Formula & Space group & Case & Theory & Remark & Energy of substitution [eV] \\
\hline
YAgAl4Ge2 & R-3m & Pb substituting for Ag, 1 in 4 & PET-OMat-S (machine-learned potential) & - & 2.16 \\
HfRh6Si4 & P-6m2 & Ir substituting for Rh (5-fold site), 1 in 18 & vdW-DF3-opt2 & doubtful: it includes the strain energy of another functional's geometry & 0.27 \\
InAl$_4$BAs$_6$ & P3m1 & tin replacing arsenic (site 4 of 6), substitution level 1/24 & r²SCAN & - & 2.31 \\
wurtzite MgTe & - & strontium replacing magnesium, substitution level 1/24 & LDA & doubtful: it includes the strain energy of another functional's geometry & -0.86 \\
NpCu2Ge2 & I4/mmm & Ni substituting for Cu, 1 in 10 & PBEsol & - & -0.48 \\
PdAgTl2Cl6 & I4/m & In substituting for Tl, 1 in 6 & r²SCAN & - & 0.58 \\
fluorite-type PtSn2 & Fm-3m & Mg substituting for Sn, 1 in 16 & MACE-MPA-0 (machine-learned potential) & - & -0.90 \\
In2AlNP2 & P1 & S substituting for N (next to 4 In), 1 in 4 & OFR2 & doubtful: it includes the strain energy of another functional's geometry & -1.35 \\
Cs$_2$GeAs$_2$ & Ibam & tellurium replacing arsenic, substitution level 1/12 & PBEsol+D3(BJ) & doubtful: it includes the strain energy of another functional's geometry & -0.08 \\
stannite Cu$_2$CdSiTe$_4$ & I$\bar{4}$2m & germanium replacing cadmium, substitution level 1/4 & LDA & doubtful: it includes the strain energy of another functional's geometry & 1.46 \\
ScTe & P6$_3$/mmc & tantalum replacing scandium, substitution level 1/16 & optB88-vdW & doubtful: it includes the strain energy of another functional's geometry & 3.30 \\
Ir$_2$PtNiAl$_4$ & P4mm & ruthenium replacing iridium (8-fold site), substitution level 1/8 & OFR2 & doubtful: it includes the strain energy of another functional's geometry & 0.17 \\